First-principles data

| formula | system | functional | remark | E_B(N 1s) (adsorbate-free surface E_vac = 0, calibrated to one experimental line) [eV] |
|---|---|---|---|---|
| hydroxylated m-ZrO2(-111) at a bridging OH coverage of 4.5 nm⁻² | N atom (in C6H16HfN2; bonded to 2 C and Hf, and to Zr of the surface) of the adsorbed product of the step O-H* + O-Hf(NEtMe)3* → (O)2Hf(NEtMe)2* + HNEtMe (earlier: Hf(NEtMe)4 binds at O-H and loses NEtMe as HNEtMe), θ = 0.75 nm⁻² | PBEsol ΔSCF on r²SCAN+rVV10 geometries | its lab check passed, but had no case like this; the product may have lower forms | 402.64 |